Simulation summary

* AlBiPAs (P3m1, trigonal): PBEsol (remark: without LO-TO splitting) highest Γ-point phonon frequency 444 cm-1
* Zn$_2$SSe (P3m1, trigonal), at 2 GPa: Stillinger-Weber (force field) (remark: without LO-TO splitting) highest Γ-point phonon frequency 470 cm-1
* TiNbHf$_2$O$_8$ (Pmm2, orthorhombic): SevenNet-l3i5 (machine-learned potential) (remark: without LO-TO splitting) highest Γ-point phonon frequency 707 cm-1
* HfTiO4 (I-4m2): PBE+U (remark: without LO-TO splitting) highest Γ-point phonon frequency 655 cm-1